First-principles data

DFT (r2SCAN) predicts that hexagonal Sc₂Ni₃Ge (P6₃/mmc) has a theoretical density of 6.658 g cm⁻³, a ⟨d_NN⟩ of 2.564 Å, a unit-cell edge length a of 4.997 Å, a lattice constant c of 7.810 Å and an average distance between Ge and its 6 nearest neighbours of 2.445 Å.

DFT (PBEsol) gives the (10-10) surface of K2UF6 (P-62m) (5.7 Å film) a surface energy σ of 0.3 J m-2.

MACE-MPA-0 (machine-learned potential) predicts that monoclinic Zr₂FePtSbAs (Cc) has an E_form of -0.7 eV per atom.

vdW-DF-C09 predicts that a neutral Ga-on-Pd antisite defect (Ga_Pd) in tetragonal MgPd₂Ga (P4/mmm) (32-atom cell, from the pure elements) (remark: doubtful: it includes the strain energy of another functional's geometry) has a defect formation enthalpy ΔH_f of 1.2 eV.

DFT (PBEsol) predicts that the (110) facet of tetragonal Mo₂IrCo (P4/mmm) (3.8 Å film) has a surface energy σ of 3.2 J m-2.

DFT (LDA) gives S on the O site (S_O) (site 3 of 4) in hexagonal YInO₃ (P6₃cm) (1 in 18) (remark: doubtful: it includes the strain energy of another functional's geometry) a substitution energy E_sub of 4.1 eV.

vdW-DF predicts that Ir on the Sc site (Ir_Sc) in trigonal Sc₂C (P3̄m1) (1 in 18) has a mean density of states in a window of roughly ±0.4 eV centred on E_F of 0.717 states/eV per atom.

DFT (r2SCAN) gives rhombohedral Ag₉PdCu₆ (R3m) (middle pair) a unit-cell edge length a of 5.604 Å, a lattice constant c of 53.20 Å and a shortest Pd–Pd distance of 4.051 Å.

DFT (r2SCAN) predicts that monoclinic Al₂Se₅ (C2/m) has a directionally averaged hole effective mass (harmonic mean) of 0.849 m_0.

DFT (r2SCAN) predicts that the (100) facet of tetragonal Ag₃Cu (P4/nmm) (7.1 Å film) has a surface energy σ of 1.2 J m-2.

hybrid DFT (HSE06) predicts that Si substituting for Ge (4-fold site) in La2Zn4SnGe3 (C222) (1 in 9) has a mean density of states in a window of roughly ±0.4 eV centred on E_F of 0.308 states/eV per atom.

DFT (r2SCAN) gives tetragonal La₂Cu₂Ga (P4/mbm) a unit-cell edge length a of 7.605 Å and a lattice constant c of 3.964 Å.

MACE-MPA-0+D3(BJ) (machine-learned potential) predicts that rhombohedral AgAsO₃ (R3̄) has an E_form of -1.0 eV per atom.

DFT (r2SCAN) gives the (110) facet of antifluorite Mg₂C (11.5 Å film) an ionisation energy of 4.1 eV.

DFT (r2SCAN) gives triclinic Li₃Ta₃O₈N (P1) (middle pair) a calculated widest gap in the density of states around E_F of 3.490 eV and a calculated highest occupied to lowest unoccupied eigenvalue gap of 3.490 eV.

MS2 predicts that a neutral vacant H site (Va_H) in cubic KSrRhH₆ (F4̄3m) (36-atom cell) has a total spin moment per cell of 1 μB and a max. atomic spin moment m_s of 0.354 μB.

DFT (PBEsol) gives P on the O site (P_O) (1-fold site) in rhombohedral Ag₃AsO₄ (R3c) (1 in 16) a calculated highest occupied to lowest unoccupied eigenvalue gap of 0.000 eV.

hybrid DFT (HSE06) predicts that the (110) facet of tetragonal YSc₄Pd₅ (P4/mmm) (7.0 Å film) has a vacuum work function of 3.5 eV.

hybrid DFT (HSE06) gives the (001) facet of monoclinic CoSi (P2₁/c) (9.0 Å film) a mean density of states in a window of roughly ±0.2 eV centred on E_F of 0.149 states/eV per atom.

rMS-RPBEl predicts that a neutral Ti-on-Pd antisite defect (Ti_Pd) (next to 8 Pd and 4 Ti) in tetragonal TiPd₆In (P4/mmm) (32-atom cell, from the pure elements) (remark: doubtful: it includes the strain energy of another functional's geometry) has a defect formation enthalpy ΔH_f of -0.2 eV.

DFT (LDA) gives the (010) surface of Ca2Ir2InSn3 (Cm) (8.7 Å film) a vacuum work function of 3.8 eV.

EAM (force field) gives Ag5Al2 (R-3m) a compression modulus of 102 GPa.

rev-vdW-DF2 predicts that the (110) facet of tetragonal Sc₄ZrPd₅ (P4/mmm) (9.1 Å film) has a mean density of states in a window of roughly ±0.2 eV centred on E_F of 0.763 states/eV per atom.

hybrid DFT (HSE06) gives the (001) facet of cubic CaInF₆ (Fm3̄m) (8.6 Å film) a calculated bandgap of 0.0 eV.